Computed values

When Mo_Ti in rutile (TiO2) (charge 0, spin 1, about C2h symmetry, nucleus: Ti with 6 O at 1.89 to 2.00 Å, 2.97 Å from the atom with the most spin, mean of 2 alike) is calculated with PBEsol on HSE06 geometries (remark: not checked against measurements), the e²qQ/h of ⁴⁷Ti is 16.2 MHz.